Calculations on Pd(NO3)(H2O)3⁺ (aq) (square planar, singlet, ligand bound by 1 O; ligand, in any protonation state: nitrate) with ωB97M-V/SMD//B3LYP-D4 with 12 explicit outer waters yield a Σq_IAO(outer H2O) of 0.40 e.

Calculations on VF2(H2O)4⁺ (aq) (S = 1 state in an octahedral environment) with ωB97M-V/SMD//B3LYP-D4 with 12 explicit outer waters yield a Σq_IAO(outer H2O) of 0.51 e.

Calculations on the aqueous species Ru(NH3)6³⁺ (S = 1/2 state in an octahedral environment) with ωB97M-V/SMD//B3LYP-D4 with 12 explicit outer waters yield a Σq_IAO(outer H2O) of 0.37 e.

With ωB97M-V/SMD//B3LYP-D4 with 12 explicit outer waters, we obtain for aqueous [MnF6]³⁻ (octahedral, quintet) a Σq_IAO(outer H2O) of -0.72 e.